Simulation summary

HfPdSn(110)/MgF2(100) stack
functional: r²SCAN+rVV10
work of separation: 0.61 J/m²
shortest distance across: 2.13 Å
interface dipole: -0.10 eV

Cmcm SnSe(010) on P63mc BeO(10-10)
functional: r²SCAN+rVV10 with HSE06 band edges
valence offset (film less substrate): 4.31 eV
conduction offset (film less substrate): -4.80 eV

crystalline Ru3Zr deposited on ZrO2, with 7 O/nm² at the interface
functional: r²SCAN with HSE06 band edges
remark: a learned potential made the glass; doubtful
hole barrier: 3.534 eV

Fm-3m TaC(100) on Pm-3m TmAu(100)
functional: r²SCAN+rVV10
work of separation: 2.81 J/m²
shortest distance across: 2.46 Å
contact potential: -0.07 eV

interface of Hg0.5625Cd0.4375S with Zn0.4375Mg0.5625Se, coherently strained to (110)-oriented InP
functional: HSE06 + spin-orbit coupling
electron barrier from the first layer into the second: 1.437 eV
hole barrier from the first layer into the second: 0.307 eV
theoretical first layer's gap: 1.044 eV
theoretical second layer's gap: 2.787 eV

ZrW2(110) contact to SiC(110) (F-43m)
functional: r²SCAN+rVV10 with HSE06 band edges
remark: this method failed a lab check: a barrier's change between two metals on one substrate
electron barrier: 0.22 eV
hole barrier: 2.01 eV

Ba0.5Pb0.5SnO3/LaGa0.25Y0.75O3 on Ba0.5Pb0.5SnO3(001)
functional: a dielectric-dependent hybrid + spin-orbit coupling
hole barrier from the first layer into the second: 0.053 eV
theoretical first layer's gap: 3.025 eV
theoretical second layer's gap: 6.381 eV

Cmcm CaAg(010) on Cmcm SrSn(010)
functional: r²SCAN+rVV10
work of separation: 0.93 J/m²
shortest distance across: 3.27 Å
contact potential: 0.91 eV

Mn3Ga(100) contact to cubic LaAlO3(100)
functional: r²SCAN+rVV10 with HSE06 band edges
remark: this method failed a lab check: a barrier's change between two metals on one substrate
electron barrier: 0.77 eV
hole barrier: 4.10 eV

VS4(010)/hexagonal BN(0001)
functional: r²SCAN+rVV10 with HSE06 band edges
valence offset (film less substrate): 1.55 eV
conduction offset (film less substrate): -2.41 eV

Pt3Sn(111) coating on CoSi(001) (FeSi type)
functional: r²SCAN+rVV10
remark: this method failed its lab check
work of separation: 3.15 J/m²
work of adhesion (at most twice the metal's surface energy): 3.15 J/m²
contact angle: 32 degrees

interface of BaTiO3 with KNbO3, coherently strained to (001)-oriented BaTiO3
functional: a dielectric-dependent hybrid + spin-orbit coupling
remark: this method failed a lab check: barrier for electrons
electron barrier from the first layer into the second: -0.376 eV

Ga on 4H-SiC(0001)
functional: r²SCAN
interface energy: 1.42 J/m²

TaIr3 contact on AlGaN2(10-10)
functional: r²SCAN with HSE06 band edges
remark: this method failed its lab check
electron barrier: 1.83 eV
hole barrier: 2.35 eV

Pm-3m PdCu3(110) on R-3m KDyS2(10-11)
functional: r²SCAN+rVV10
shortest distance across: 2.17 Å
interface dipole: 1.51 eV

BeTe(110)/LaOF(100)
functional: r²SCAN+rVV10 with HSE06 band edges
valence offset (film less substrate): 3.16 eV
conduction offset (film less substrate): -0.85 eV

Sc3Si5 contact on InAlP2(110)
functional: r²SCAN
interface energy: -0.01 J/m²

Ta3B4 contact on diamond(100)
functional: r²SCAN
interface energy: 4.34 J/m²

ZnS0.25Se0.75/Hg0.5625Mg0.4375S on GaAs(001)
functional: HSE06 + spin-orbit coupling
electron barrier from the first layer into the second: -1.054 eV
hole barrier from the first layer into the second: 0.388 eV
theoretical first layer's gap: 2.423 eV
theoretical second layer's gap: 1.757 eV

Pt2Si contact on Si(100), with interfacial F
functional: r²SCAN with HSE06 band edges
remark: this method failed its lab check
electron barrier: 0.65 eV
hole barrier: 0.47 eV

EuSi2 contact on Si(100), with interfacial Bi
functional: r²SCAN
interface energy: 1.21 J/m²

Ni5Ge3(001)/BP(111)B stack
functional: r²SCAN+rVV10
shortest distance across: 1.94 Å
interface dipole: -0.56 eV

tetragonal GeO2(110)/RuSe2(100) stack
functional: r²SCAN+rVV10
work of separation: 1.28 J/m²
shortest distance across: 2.36 Å
interface dipole: 1.68 eV

V contact on AlGaN2(0001)
functional: r²SCAN
interface energy: -1.00 J/m²

Fm-3m ScAs(100) on Pm-3m CoAl(110)
functional: r²SCAN+rVV10
work of separation: 2.18 J/m²
shortest distance across: 2.35 Å
contact potential: -0.66 eV

Tb contact on β-Ga2O3(001)
functional: r²SCAN with HSE06 band edges
remark: this method failed its lab check; 4f levels left out
electron barrier: -0.21 eV
hole barrier: 4.39 eV

ZrB12 contact on GaN(0001)
functional: r²SCAN
interface energy: 0.51 J/m²

YGa2 contact on β-Ga2O3(010)
functional: r²SCAN
interface energy: -0.25 J/m²

Cd(0001) coating on Na2O(111) (antifluorite type)
functional: r²SCAN+rVV10 with HSE06 band edges
electron barrier: 1.77 eV

Pm-3m CuAu3(100) on Pm-3m BaSnO3(100)
functional: r²SCAN+rVV10
shortest distance across: 2.11 Å
interface dipole: 0.70 eV

As_Si at the MoSi2(001)/Si(110) interface, 0.8×10¹⁴ per cm²
functional: r²SCAN
remark: a nearly equal site gives another shift; an idealized interface; this method failed its lab check
shift of the electron barrier (doped less clean): -0.18 eV

amorphous Si0.6Hf0.4O1.71N0.19 on 4H-SiC
functional: dielectric-dependent PBE0
remark: a learned potential made the glass
theoretical insulator gap: 7.166 eV